Formula, Symmetry, Case, Theory, Remark, Result, expt.
AgF2, Cmc21, -, r²SCAN, the magnetic order is undecided, maximum on-site magnetic moment 0.56 Bohr magnetons; μ_0M 0.26 T; energy by which FM order is favored over the best competing order 0.0 meV per magnetic atom, "AgF2 (orthorhombic, Pbca): ordered moment = 0.66 μB (for Ag, 4.2 K)"
chalcopyrite MgSnP2, -, -, r²SCANh, -, magnetic moment 0.00 μ_B/atom, -
CaBiGe(OH)Se3, C2/m, -, HSE06, -, computed E_g (direct) 1.16 eV, -
WAl3, C2, NM calculation, r²SCAN, -, computed energy gap 0.00 eV, -
CsCdZn3Ga3Al2Te3Se9, P1, -, r²SCAN+rVV10, -, ρ_calc 5.03 g/cc; energy relative to competing phases 14 meV atom⁻¹; cohesive energy E_c 3.36 eV/atom, -
Ac4Pd2ThTe8, I-4, -, r²SCAN+rVV10, -, bulk modulus K 53 GPa, -
Y7Ga16Pb, P6/mmm, -, r²SCAN, -, formation energy per atom -0.64 eV/atom, -
WNiPd, Pmmn, "(001) surface, no spin", r²SCAN, -, surface energy 2.51 J m-2, -
ordered In0.25Ga0.75Te, P3m1, -, HSE06, -, computed E_g (direct) 1.24 eV; computed fundamental gap including spin–orbit effects 0.78 eV, -
Co2SiP (101), P2_1/m, NM calculation, r²SCAN, -, surface energy 2.27 J m-2, -
CsC8Te, P-1, (001) surface, r²SCAN, -, surface energy 0.04 J m-2, -
beryllium aluminate, Pnma, Cl in an interstitial position, "r²SCAN+rVV10, against HSE06's band edges", -, position of the defect's donor level below E_CBM 4.28 eV; acceptor ionization energy ΔE_A from the valence band edge 4.09 eV; distance of the deepest charge transition level from the closer band edge 4.09 eV, -